## tetragonal Co5Pd10B (space group I4, no. 79)
DFT (r2SCAN) results
largest atomic magnetic moment: 2.26 Bohr magnetons
μ_0M_s: 0.68 T
absolute spin polarisation at the Fermi level: 50 %
FM stabilisation energy against the most favourable competing order: 24 meV per magnetic atom

## SrSn4As5 (space group I4/m)
DFT (r2SCAN) results
average volume per atom: 25.0 A^3/atom